DFT results

formula  symmetry  case  theory  result
Al$_{2}$BPAs$_{2}$  P3m1, no. 156  -  MACE-MPA-0 (machine-learned potential)  E$_{f}$ -0.1 eV/atom
AlInTiY  P4mm, no. 99  in the unit cell of YScInAl  r2SCAN+SOC  net magnetic moment μ 0.3 μ_B/atom
Sr$_{2}$BaAs$_{2}$  P$\bar{3}$m1, no. 164  -  MACE-MPA-0 (machine-learned potential)  E$_{f}$ -1.1 eV/atom
HfTaW4C4  P2/m  -  PET-OMat-S (machine-learned potential)  E$_{f}$ -0.3 eV/atom